Simulation summary

amorphous SiO2 with 4.1 OH per nm², band of the antisymmetric C-H stretch of CH2 bonded to C and Si (mixed with the antisymmetric C-H stretch of CH2 bonded to two C; one mode per cell) at the reacting site after the step O-H* + Si(nPr)Cl3 → O-Si(nPr)Cl2* + HCl, 1.5 nm² cell / rev-vdW-DF2 (remark: one small patch, and a learned potential made the glass; the product may have lower forms) / average length of the bonds undergoing the stretching vibration 1.106 Å